Simulation summary

r2SCAN+rVV10 gives a free-standing (101) slab of polar orthorhombic (Pca21) Hf0.5Zr0.5O2 with 8 cation layers (polar axis: c, ordering: alternate Hf and Zr planes, cell area: 37 Å², adsorbed per face: 2 H2O/cell, positive-to-negative face transfer: 1 H⁺/cell) (remark: not checked against measurements; sensitive to the arrangement of H; the k-mesh can miss a band edge) an ionisation energy of the positively polarised face of 6.69 eV, an ionization energy of the negative polar surface of 5.42 eV, an E_vac − E_CBM at the positive polar face of 2.39 eV, an EA (negative polar face) of 1.13 eV and a theoretical band gap Eg (counting any surface states) of 4.29 eV.
one-shot HSE06 on r2SCAN+rVV10 orbitals and geometries gives a freestanding HfO2 membrane with (101) faces and 6 cation layers, derived from the tetragonal P42/nmc polymorph (indexing cell: 3.6 × 3.6 × 5.2 Å, adsorbates: none) (remark: not checked against measurements; the k-mesh can miss a band edge) an energy from the valence band maximum to the vacuum level (average of both surfaces) of 7.91 eV, an electron affinity referenced to the mean vacuum level of the two surfaces of 1.93 eV and a theoretical band gap Eg (counting any surface states) of 5.97 eV.
one-shot HSE06 on r2SCAN+rVV10 orbitals and geometries gives a free-standing (001) slab of polar orthorhombic (Pca21) ZrO2 with 6 cation layers (c as the polar axis, uptake of 2 H2O per surface plus transfer of 1 H⁺ from the positive to the negative surface, cell area 27 Å²) (remark: this method missed its lab check; sensitive to the arrangement of H; the k-mesh can miss a band edge) an IE from the bulk valence band edge (P⁺ face) of 6.79 eV and a bulk-referenced ionization potential of the negatively polarized surface of 6.27 eV.